{"formula": "triclinic Pb3Cd4S5Se2", "sg": "P1", "xc": "PBEsol", "lattice constant a [Å]": 4.000, "cell parameter along the b axis [Å]": 6.954, "c [Å]": 12.06}
{"formula": "Sc4As3S", "sg": "Cmmm", "xc": "r²SCAN", "lattice constant a [Å]": 7.654, "cell parameter along the b axis [Å]": 10.83, "c [Å]": 3.829}
{"formula": "orthorhombic yttrium orthoscandate (YScO3)", "sg": "Pnma", "case": "gold atom occupying a scandium lattice site, 1 in 8", "xc": "HSE06", "lattice constant a [Å]": 5.714, "cell parameter along the b axis [Å]": 7.936, "c [Å]": 5.419, "average nearest-neighbor distance at the 6-coordinate dopant site [Å]": 2.173, "volume change per atom [%]": 0.740}
{"formula": "NbIr", "sg": "P4/mmm", "case": "Ca substituting for Nb, 1 in 16", "xc": "r²SCAN", "lattice constant a [Å]": 2.887, "c [Å]": 3.847, "average nearest-neighbor distance at the 12-coordinate dopant site [Å]": 2.914, "volume change per atom [%]": 1.182}
{"formula": "tetragonal Rh8Al", "sg": "I4/mmm", "xc": "r²SCAN", "lattice constant a [Å]": 8.056, "c [Å]": 3.809}
{"formula": "RuRh3Co2", "sg": "P3m1", "xc": "r²SCAN", "lattice constant a [Å]": 2.659, "c [Å]": 12.61, "ρ_calc [g/cc]": 11.35, "mean nearest-neighbor separation [Å]": 2.551, "shortest nearest-neighbor distance [Å]": 2.438}
{"formula": "tetragonal MnBi2S4", "sg": "I41/amd", "case": "germanium atom occupying a bismuth lattice site, 1 in 8", "xc": "PBEsol", "lattice constant a [Å]": 7.789, "c [Å]": 10.97, "average nearest-neighbor distance at the 6-coordinate dopant site [Å]": 2.599, "volume change per atom [%]": -2.957}
{"formula": "dreyerite (bismuth vanadium tetraoxide)", "case": "nickel atom occupying a bismuth lattice site, 1 in 8", "xc": "r²SCAN", "lattice constant a [Å]": 7.222, "c [Å]": 6.483, "volume change per atom [%]": -1.591}